Calculated properties

r²SCAN predicts that Ge replacing P (next to 3 Al and 1 In) in InAl7P2As6 (R3m, rhombohedral) (1 in 6) has a calculated widest DOS gap near the Fermi level EF of 1.497 eV and a calculated E_LUMO − E_HOMO of 0.000 eV.
HISS predicts that the CoPt5(10-10) surface (P-62m, hexagonal) (12.3 Å film) has a DOS near EF (about ±0.2 eV) of 0.420 states/eV per atom, a spin polarization ratio near the Fermi energy of -34.92 % and a maximum spin magnetic moment on a single atom of 2.620 μ_B.
r2SCAN+D3(BJ)-ATM predicts that P substituting for Sb in Ca4InSb (P4/mmm) (1 in 4) has a DOS near EF (about ±0.4 eV) of 0.349 states/eV per atom.
PET-OMAD-S (machine-learned potential) predicts that the Sc2SbS(11-20) surface (R3m, rhombohedral) (5.6 Å film) has a surface energy σ of 1.16 J m-2.
r2SCAN+SOC gives MgRh2Zn2 (P4/mbm, tetragonal) a cell volume per atom of 14.5 Å^3/atom.
r2SCAN+SOC gives Ba replacing La in LaPt2B (P3212, trigonal) (1 in 9) (remark: doubtful: it includes the strain energy of another functional's geometry) a substitution energy of 1.50 eV.
PBEsol predicts that the neutral O interstitial in HfTaNbN3 (P3m1, trigonal) (48-atom cell) has a DOS near EF (about ±0.4 eV) of 0.276 states/eV per atom.
PBEsol predicts that the (010) surface of TiIr2 (Cmmm) (11.8 Å film) has a calculated electronic band gap of 0.00 eV.
vdW-DF-C09 gives a neutral Ti-on-Mo antisite defect (site 3 of 3) in TiMo3S6Se2 (Pm, monoclinic) (24-atom cell) a DOS near EF (about ±0.4 eV) of 0.573 states/eV per atom.
HSE03 predicts that LaSc2Ga4 (Immm, orthorhombic) has a calculated electronic band gap of 0.00 eV.
SOGGA predicts that the (110) surface of Y2AuAg3 (P4mm) (5.2 Å film) has a DOS near EF (about ±0.2 eV) of 0.859 states/eV per atom.
r2SCAN+D3(BJ) gives a neutral Se-on-Te antisite defect (site 3 of 5) in ordered Sb2Se0.5Te2.5 (Cm, monoclinic) (30-atom cell, from the pure elements) a formation enthalpy of -0.24 eV.
HSE06 predicts that the SrYSe2F(1 0 1) surface (P4/nmm, tetragonal) (7.8 Å film) has an EA of 2.44 eV.
HISS gives the SrAg2SbAs(1 0 0) surface (P4/nmm, tetragonal) (4.6 Å film) (remark: doubtful: it includes the strain energy of another functional's geometry) a surface energy σ of 0.59 J m-2.
r2SCAN+rVV10 gives the neutral Cu interstitial in PtNi3O6 (R3, rhombohedral) (40-atom cell, from the pure elements) (remark: doubtful: it includes the strain energy of another functional's geometry) a formation enthalpy of 1.80 eV.
r2SCAN+D3(BJ)-ATM gives La6AlTe2 (P-62m, hexagonal) a DOS near EF (about ±0.2 eV) of 1.202 states/eV per atom.